DFT results

Crystal & Symmetry & Theory & Result \\
\hline
B2GaRu5Ti2 & P4/mbm & r²SCAN & number of 4p electrons per gallium atom in filled states 2.3; Ga 4p-band center vs. E_F (occupied states) -3.40 eV; number of 2p electrons per boron atom in filled states 2.4; B 2p-band center vs. E_F (occupied states) -4.21 eV \\
GdIn3 & Pm-3m & r²SCAN & bare Drude plasma energy 5.50 eV; energy of the lowest plasmon mode 12.24 eV; Q_LSP (−ε′/ε″) at 633 nm 0.67; solar absorptance of an opaque sample 30 %; daylight transmittance of a 10 nm film 20 %; average imaginary part of the interband relative permittivity (800–2500 nm) 41 \\
KSn2VBr8 & P-1 & r2SCAN+U+rVV10 & avg. Bader charge (K) 0.87 e; avg. Bader charge (Sn) 1.20 e; avg. Bader charge (V) 1.62 e; avg. Bader charge (Br) -0.61 e \\
Ba2O6TiY & Fm-3m & r²SCAN & number of 2p electrons per oxygen atom in filled states 5.0; O 2p-band center vs. E_F (occupied states) -1.61 eV \\
BaNi5 & P6/mmm & r²SCAN & L* 80; a* coordinate in CIELAB color space 0.00; b* (CIELAB color) 4; C* value in CIELAB color space 4 \\
AsBeO4Rb & Pna2_1 & r²SCAN & magnitude of C_Q(Be) 0.136 MHz; highest-frequency Be NQR line 0.069 MHz; principal EFG component V_zz at the As site 1.33 ×10²¹ V/m²; (V_xx − V_yy)/V_zz at the As site 0.32; magnitude of C_Q(As) 10.0 MHz; highest-frequency As NQR line 5.09 MHz \\
YPtGe & P-6m2 & r²SCAN & imaginary part of the dielectric constant due to interband transitions at 3 eV 6.8; imaginary part of the dielectric constant due to interband transitions at 5 eV 8.7 \\
NbPd12Al3 & P4/mmm & r²SCAN & principal EFG component V_zz at the Nb site 0.52 ×10²¹ V/m²; (V_xx − V_yy)/V_zz at the Nb site 0.00; magnitude of C_Q(Nb) 4.00 MHz; highest-frequency Nb NQR line 0.667 MHz \\
KMnS3Sc & Cmcm & r²SCAN & electron effective mass m* 1.80 m0 \\
Ag3AuSSe & I2_13 & r²SCAN & shortest Au–S distance 2.36 Å; shortest Au–Se distance 2.47 Å; shortest Ag–S distance 2.67 Å; shortest Ag–Se distance 2.73 Å \\
Sn9SrY2 & P4/mmm & r²SCAN & density of states at the Fermi level with spin-orbit coupling 0.55 per eV per atom \\
Au2Ga2Y & I4/mmm & r²SCAN & real part of the dielectric function at 633 nm -6.6; imaginary part of the dielectric constant at a wavelength of 633 nm 12 \\
Cm6TeO12 & R-3 & r²SCAN & average volume per atom 14.9 Å³/atom \\
Ca3PbBr8 & P63mc & r2SCAN+rVV10 & principal EFG component V_zz at the Ca site -0.55 ×10²¹ V/m²; (V_xx − V_yy)/V_zz at the Ca site 0.72; magnitude of C_Q(Ca) 0.545 MHz; highest-frequency Ca NQR line 0.110 MHz; principal EFG component V_zz at the Pb site -0.66 ×10²¹ V/m²; (V_xx − V_yy)/V_zz at the Pb site 0.00 \\
AgF8Tl2 & C2/m & r²SCAN & maximum integrated spin magnetization within an atomic sphere 0.55 μB \\
IrLaPRhSn & P4/nmm & r²SCAN & shortest Rh–P distance 2.39 Å; shortest Ir–Sn distance 2.63 Å; shortest La–P distance 3.17 Å \\